Simulation summary

formula	symmetry	system	functional	remark	result
Cu	#225	vacancy-trapped oxygen, O coordinated by 4 Cu, vacancy formation energy included, O from H2O releasing H2	r2SCAN	not checked against measurements	dissolution energy neglecting zero-point vibrations 2.81 eV; solution energy E_sol including zero-point energy 2.56 eV
zirconium nitride (ZrN)	#225	substitutional Li on the Zr site (Li_Zr), rich limits from the elemental reference phases or the onset of spontaneous vacancy formation, neglecting secondary compound phases	optB86b-vdW on r²SCAN geometries	not checked against measurements	Li impurity formation energy in the Zr-rich limit, referenced to bulk Li 1.00 eV; Li impurity formation energy in the N-rich limit, referenced to bulk Li -1.82 eV
intermetallic CuAl2	#140	one H atom captured by the Al monovacancy, hydrogen uptake from gaseous H2 at a site bordered by 2 Al, counting the cost of creating the vacancy by moving one Al to its elemental phase	PBEsol on rescaled r²SCAN geometries	not checked against measurements	dissolution energy neglecting zero-point vibrations 1.61 eV; ΔE_sol (with r2SCAN ZPE correction) 1.67 eV
Ti2CN	#141	substitutional Cu on the C site (Cu_C), atomically ordered alloy	optB86b-vdW on r²SCAN geometries	not checked against measurements	solution energy of Cu relative to bulk Cu and diamond 3.94 eV
hafnium nitride (HfN)	#225	Ag interstitial (Ag_i)	PBEsol on r²SCAN geometries	not checked against measurements; it pushes an atom of N off its site	solution energy of Ag relative to bulk Ag 10.93 eV
hydrogenated silicon nitride glass (SiN:H, H atomic fraction 20%) represented by Si44N62H26	-	one HF molecule, min.-energy site, 1 cell, d(center–nearest atom) = 2.1 Å in pristine glass, min. contact d(H···N) = 1.70 Å	PBE0-D3(BJ) on r²SCAN+rVV10 geometries	not checked against measurements; the glass is a bond-switching model; for the intact gas, which may also react with the glass	dissolution energy (referenced to the free gas, negative if favorable) -0.60 eV
intermetallic RhAl	#221	one F atom captured by the Rh monovacancy, F adjacent to 2 Al, relative to the defect-free crystal and gas-phase F2, pure Rh as reservoir for the removed Rh	RPBE on rescaled r²SCAN geometries	not checked against measurements	dissolution energy neglecting zero-point vibrations 0.23 eV; ΔE_sol (with r2SCAN ZPE correction) 0.24 eV
niobium nitride (Nb4N3)	#139	substitutional Cu on the N site (Cu_N), most stable of the symmetry-inequivalent sites, chemical-potential limits from the pure elements or the onset of spontaneous vacancies, other compounds neglected	r2SCAN	not checked against measurements	Cu impurity formation energy in the Nb-rich limit, referenced to bulk Cu 3.28 eV; Cu impurity formation energy in the N-rich limit, referenced to bulk Cu 5.45 eV
intermetallic RuAl	#221	substitutional Mo on the Al site (Mo_Al), rich limits from the elemental reference phases or the onset of spontaneous vacancy formation, neglecting secondary compound phases	r2SCAN	not checked against measurements	Mo impurity formation energy in the Ru-rich limit, referenced to bulk Mo -0.85 eV; Mo impurity formation energy in the Al-rich limit, referenced to bulk Mo 0.57 eV
hydrogenated amorphous carbon with 36 atomic percent hydrogen (simulated as C96H54)	-	one H2 molecule, lowest-energy site in one cell, centered 2.8 Å from the nearest atom of the pristine glass, shortest H–H contact 2.56 Å	r²SCAN on r²SCAN+rVV10 geometries	not checked against measurements; the glass is a bond-switching model	dissolution energy (referenced to the free gas, negative if favorable) -0.03 eV
Ag interstitial in a-Ti37Al27C36	-	seeded in the largest open-volume sites and relaxed, site-averaged	r2SCAN	not checked against measurements; a learned potential made the glass; the glass settled further at some sites	solution energy referenced to bulk Ag 0.85 eV
Bi interstitial in a-Al2O3	-	q = -1, midgap Fermi level, mean over the most stable site in each supercell	HSE06 on r²SCAN geometries	not checked against measurements; a learned potential made the glass	dissolution energy with respect to a free Bi atom 2.62 eV
K interstitial in a-Ta2N	-	seeded in the largest open-volume sites and relaxed, site-averaged	PBEsol on r²SCAN geometries	not checked against measurements; a learned potential made the glass	solution energy referenced to bulk K 3.27 eV
tantalum carbide (TaC)	#225	O interstitial (O_i), preferred site, O with 1 C nearest neighbors, H2O as O source and H2 as by-product	r²SCAN+rVV10 on rescaled r²SCAN geometries	not checked against measurements	dissolution energy neglecting zero-point vibrations 4.40 eV; ΔE_sol (with r2SCAN ZPE correction) 4.22 eV
single K atom inserted into an amorphous SiCN:H network with 21 at.% H	-	q = +1, midgap Fermi level, mean over the most stable site in each supercell	r2SCAN	not checked against measurements; the glass is a bond-switching model; the guest binds to a flaw of the glass in some cells; the glass settled further in some cells	solution energy referenced to bulk K -1.09 eV; dissolution energy with respect to a free K atom -1.94 eV
tantalum nitride (Ta4N5)	#87	substitutional Co on the Ta site (Co_Ta)	r2SCAN	not checked against measurements	solution energy of Co relative to bulk Co and bulk Ta 2.56 eV
extra Mg atom in PSG with P:Si = 1:8	-	q = +1, midgap Fermi level, mean over the most stable site in each supercell	HSE06 on r²SCAN geometries	not checked against measurements; the glass is a bond-switching model	dissolution energy with respect to a free Mg atom -1.81 eV
hydrogenated amorphous silicon, with 10% H (modelled as H12Si108)	-	one CO molecule, at one cell's lowest site, centred 2.34 Å from the nearest atom of the undisturbed glass, closest contact C to H 2.35 Å	rev-vdW-DF2 on r²SCAN+rVV10 geometries	not checked against measurements; a learned potential made the glass; for the intact gas, which may also react with the glass	dissolution energy (referenced to the free gas, negative if favorable) 0.00 eV
intermetallic Al3Sc	#221	one C atom captured by the Al monovacancy, C coordinated by 3 Al and 2 Sc, vacancy formation energy included, C from CH4 releasing H2, removed Al referenced to elemental Al	r2SCAN	not checked against measurements	dissolution energy neglecting zero-point vibrations 3.71 eV; solution energy E_sol including zero-point energy 3.15 eV
intermetallic Ni3Al	#221	one Cl atom captured by the Al monovacancy, Cl uptake from HCl with H2 evolution, at a site bordered by 12 Ni, counting the cost of creating the vacancy by moving one Al to its elemental phase	PBEsol on rescaled r²SCAN geometries	not checked against measurements; run without spin, though r2SCAN would give the crystal moments	dissolution energy neglecting zero-point vibrations 4.79 eV; ΔE_sol (with r2SCAN ZPE correction) 4.77 eV
intermetallic TiAl	#123	B interstitial (B_i), minimum-energy position, 2 Al and 4 Ti around B, α-B (rhombohedral) as the reservoir	RPBE on rescaled r²SCAN geometries	not checked against measurements; run without spin, though r2SCAN would give the crystal moments	dissolution energy neglecting zero-point vibrations 0.06 eV
FSG (SiOF) with 7 at.% F (modeled as Si36F8O68)	-	one Xe atom, min.-energy site, 1 cell, d(center–nearest atom) = 2.98 Å in pristine glass, min. contact d(Xe···F) = 3.19 Å	r²SCAN+rVV10	not checked against measurements; the glass is a bond-switching model	dissolution energy (referenced to the free gas, negative if favorable) -0.24 eV; ZPE term in the dissolution energy 0.01 eV
Rh	Fm-3m	Li on Rh's site	r2SCAN	not checked against measurements	solution energy of Li relative to bulk Li -0.17 eV
Cu interstitial in a-HfO2	-	q = +1, midgap Fermi level, mean over the most stable site in each supercell	DD-PBE0 on r²SCAN geometries	not checked against measurements; a learned potential made the glass; the glass settled further in some cells	dissolution energy with respect to a free Cu atom -2.50 eV